| Compound | System | Method | Remark | ⁷¹Ga QCC (C_Q) [MHz] |
|---|---|---|---|---|
| amorphous InGaZnO4 of low density (5.24 g/cm³) | Ga atom (bonded to 4 O; 3.96 Å from the defect) at interstitial H (charge -1; as H on metal; nearest metals In at 1.9 Å, In at 2.1 Å, Ga at 3.1 Å, Zn at 3.3 Å and Zn at 3.5 Å) | HSE06 on r²SCAN geometries | such values missed their lab check; a learned potential made the glass; usually not the lowest form at this charge | -13.8 |